Formula  Space group  System  Functional  Remark  Result
LiAgHgSnS3Te  P1  -  LDA  doubtful: it includes the strain energy of another functional's geometry  energy of mixing ΔE_mix (reference states: Ag2HgSnS3Te and Li2HgSnS3Te, both in space group Cm) -2.674 meV/atom
TaPt5  -  (110) film, about 14 Å thick ({311} on the underlying cubic axes), with Ni for the outermost Pt  GGA-PBEsol  -  DOS within ~0.2 eV of EF 0.825 states/eV per atom
Ga6As5Sb  Pmm2  neutral As vacancy (site 2 of 3), 24-atom cell  rMS-RPBEl  doubtful: the moment doesn't fit the electron count, so bands are partly filled on this k-mesh  net magnetic moment of the simulation cell (spin only) 0.669 μ_B; highest spin moment of any atom 0.082 μ_B
SnV4C2Se  P-6m2, No. 187  (11-20)-oriented surface, 7.7 Å slab  SOGGA  -  workfunction 4.27 eV